First-principles data

formula, case, theory, remark, "E(+2/+1) − EV, with EV of amorphous Hf0.5Zr0.5O2 [eV]"
V_O defect in the interface region of a-Hf0.5Zr0.5O2 on a-SiO2, 0.3 Å into the amorphous Hf0.5Zr0.5O2 from interface 1, TASK, one site in one model; a metastable level in HSE06; a lower structure may be missing; the same calculation in HSE06 missed its lab check, 3.96